r2SCAN ΔSCF on r2SCAN+rVV10 geometries run on amorphous SiO2 with 4.1 OH per nm², N atom (in C5H9N2, which has no bond to the surface; bonded to 3 C; one of 2 alike) of reacted 1,3-dimethylimidazol-2-ylidene (turned into C5H9N2 (with H from the slab, with no bond to the surface)), coverage 0.69 per nm² (remark: not checked against measurements; one small patch, and a learned potential made the glass; the surface is metastable, as it has a lower form; other products may be lower) finished: core-level N 1s binding-energy shift (relative to N bonded to 3 C in gaseous IMe) = 1.87 eV, initial-state part of the N 1s shift (relative to N bonded to 3 C in gaseous IMe) = 2.50 eV, final-state (screening) part of the N 1s shift (relative to N bonded to 3 C in gaseous IMe) = -0.63 eV